First-principles data

formula & case & method & remark & bond dissociation energy at 0 K [eV] \\
\hline
removal of CF3 from gaseous Se(CF3)2 to leave Se(CF3) & - & ωB97M-V//ωB97X-D3(BJ) & not checked against measurements & 2.71 \\
gas-phase dissociation Mo(allyl)3 → Mo(allyl)2 + allyl & - & B2GP-PLYP-D3(BJ)//ωB97X-D3(BJ) & not checked against measurements; a ground state's spin is unsure & 2.81 \\
gas-phase AsF2 fragmenting into AsF and atomic fluorine & - & ωB97M-V//ωB97X-D3(BJ) & not checked against measurements & 4.58 \\
the gas-phase dissociation GaMe(NiPr2) → GaMe + NiPr2 & - & PBE0-D3(BJ)//ωB97X-D3(BJ) & not checked against measurements & 1.47 \\
gas-phase dissociation RuCp(allyl)(CO) → Ru(allyl)(CO) + Cp & - & PBE0-D3(BJ)//ωB97X-D3(BJ) & not checked against measurements & 4.20 \\
bond scission in a free Cu(C2H4) molecule yielding Cu and C2H4 & - & r²SCAN-D4//ωB97X-D3(BJ) & not checked against measurements & 0.46 \\
gas-phase ZrCl3(O2CH) fragmenting into ZrCl2(O2CH) and atomic chlorine & - & PBE0-D3(BJ)//ωB97X-D3(BJ) & not checked against measurements & 4.65 \\
gas-phase Cl2O fragmenting into ClO and atomic chlorine & - & ωB97M-V//ωB97X-D3(BJ) & not checked against measurements & 1.45 \\
the gas-phase dissociation SnMeF2 → SnF2 + CH3 & - & CCSD(T)//ωB97X-D3(BJ) & not checked against measurements & 0.71 \\
gas-phase IrOF2 fragmenting into IrF2 and atomic oxygen & - & CCSD(T)//ωB97X-D3(BJ) & not checked against measurements; some of this molecule's thresholds have a large triples correction; includes a large, rough spin-orbit shift & 4.23 \\
gas-phase Si(SiH3)F fragmenting into Si(SiH3) and atomic fluorine & - & r²SCAN-D4//ωB97X-D3(BJ) & not checked against measurements & 5.87 \\
vapor-phase CH2=NH splitting into neutral HCNH and H fragments & parent molecule: methanimine & ωB97M-V//ωB97X-D3(BJ) & not checked against measurements & 4.05 \\